## CO2 on Ru(10-15)
rev-vdW-DF2 results
remark: this method missed its lab check
chemisorption or physisorption energy (negative if bound): -1.19 eV
formation energy E_f with respect to gaseous H2O, CH4 and H2: 0.79 eV

## o-phase Hf0.5Zr0.5O2 MIM stack (TiN(111) electrodes, O excess of 5.6 atoms nm⁻²), Ti atom (bonded to 7 O at 2.08 to 2.23 Å and 1 Zr at 2.62 Å; 3.1 Å from the defect's centre; 2.5 Å into the orthorhombic Hf0.5Zr0.5O2 from the electrode's outer plane that the polarization points towards) at Al on N's site (in the electrode's outer plane that the polarization points towards) in a stack
r2SCAN ΔSCF results
remark: atoms' shifts narrowly missed their lab check; one small model of the interface; the oxide has a head-to-head domain wall; includes a wider rearrangement of the stack; atoms move off their sites
XPS binding-energy shift of Ti 2p from the same atom's defect-free value: -0.25 eV

## pristine W(110), reaction HfI4 → HfI3* + I* at a full inhibitor layer of trimethoxy(propyl)silane (bound by Si(nPr)(OMe)3 → SiC5H13O2* + CH2O* + ½ H2; 2.0 per nm²), 1.48 nm² surface unit cell, gas-phase pressure of 10 Pa
transition-state theory on r2SCAN+rVV10 results
remark: not checked against measurements; from a constrained structure, not a true saddle; the inhibitors move aside, over an unknown barrier; with estimated vibrations
activation energy of the reaction from the adsorbed state, from the local Arrhenius slope at 250 °C: 0.13 eV
log₁₀ of the Arrhenius prefactor for the surface reaction starting from the adsorbed state, in s⁻¹, at 250 °C: 12.1
lg(k/s⁻¹) for the reaction starting from the adsorbed state, 250 °C: 10.9
log10(k_rev/s⁻¹) at 250 °C: 5.8
log₁₀ of the forward reaction rate per surface site (s⁻¹) at 250 °C, back reaction ignored: 2.9

## OH-terminated amorphous InGaZnO4 (6.9 OH nm⁻²), reaction HfCl4 → HfCl4* (between the inhibitors) at a full inhibitor layer of (dimethylamino)trimethylsilane (bound by SiMe3(NMe2) + H* → SiC3H9* + C2H7N; 3.4 per nm²), less one molecule per cell,, 1.16 nm² surface unit cell, gas-phase pressure of 10 Pa
transition-state theory on HSE06-D3(BJ)//r2SCAN+rVV10 results
remark: not checked against measurements; from a constrained structure, not a true saddle; one patch of a glass that a learned potential made; the slab has a lower form; the top may be a constrained point on the way into the layer; with estimated vibrations
base-10 logarithm of the per-site net rate in s⁻¹ at 150 °C, assuming no competing reactions: 2.9
base-10 logarithm of the per-site net rate in s⁻¹ at 250 °C, assuming no competing reactions: 2.2
base-10 logarithm of the per-site net rate in s⁻¹ at 350 °C, assuming no competing reactions: 1.8

## the gas-phase reaction B(NEt2)3 + HF → BF(NEt2)2 + HNEt2
ωB97M-V//PBE0-D3(BJ) results
remark: not checked against measurements
heat of reaction at 298 K (ΔH, negative if exothermic): -70.8 kJ mol⁻¹
Gibbs free energy of reaction at 298 K and 1 bar: -88 kJ mol⁻¹
Gibbs free energy of reaction at 500 K and 1 bar: -103 kJ mol⁻¹
Gibbs free energy of reaction at 700 K and 1 bar: -117 kJ mol⁻¹

## NH3_ads + I_ads → NH2_ads + HI_ads on the Si termination of hexagonal MoSi2(10-11)
rev-vdW-DF2 results
remark: this method missed its lab check; the surface itself rearranges
E_act vs. separately adsorbed reactants: 1.55 eV

## shorted capacitor of wurtzite Al0.67Sc0.33N (0001) on Ti-ended TiN(111) and under Ru(0001), 8 cation planes thick, ordered alloy with zigzag chains of the rarer cation, rock-salt TiN and hcp Ru strained to fit the film, abrupt single-domain model, polarized toward the top interface
r2SCAN+rVV10 results
remark: not checked against measurements; the bottom electrode is strained by up to 5.6%
through-thickness electric field in the film (positive along P, negative against it): 5.4 MV/cm

## MFM capacitor at 0 V (ferroelectric: tetragonal P4mm PbZr0.5Ti0.5O3 (001), both electrodes: Cu (001)), 17 cation planes thick, ending in (Zr,Ti)O2, ordered alloy, fcc Cu strained to fit the film, abrupt single-domain model
RPBE on r2SCAN+rVV10 geometries results
remark: not checked against measurements; a band edge may be pinned at the Fermi level
through-thickness electric field in the film (positive along P, negative against it): -3.0 MV/cm